{"compound": "SiO2(0001) (α-quartz) slab with a bare, siloxane-closed surface and 0.7 HF per nm² added", "system": "recoil ejection of SiF from the surface, center-of-mass impulse on SiF along the outward normal, with its Si atom 1.52 Å below the highest atom and 3 Si-O bonds to the substrate, cell area 1.44 nm², T = 0 K", "method": "r2SCAN", "average Si-O bond length to the surface before the kick [angstrom]": 1.60, "intragroup Si-F bond length before the kick [angstrom]": 1.57, "total Bader charge of the group before recoil [e]": 2.42, "q(Si) of the kicked atom (Bader partitioning, before recoil) [e]": 3.25, "pre-recoil average Bader net charge of the oxygen atoms bonded to it [e]": -1.61}